| formula | space group | theory | result |
|---|---|---|---|
| Cs2K2LiInSn3 | Cc, No. 9 | HSE06 | calculated band gap 1.21 eV |
| Lu2Sc6AlN9 | R-3 | HSE06 | Young's modulus in HSE06 383 GPa; shear modulus 160 GPa; bulk modulus in HSE06 210 GPa |
| Sc3FeCo2 | P4/mmm, No. 123 | r²SCAN | volume 16.1 Å³/atom |
| ScSi3N5 | Pnma, No. 62 | r²SCAN | density 3.28 g/cm³; energy above competing phases 85 meV/atom; cohesive energy 6.06 eV/atom |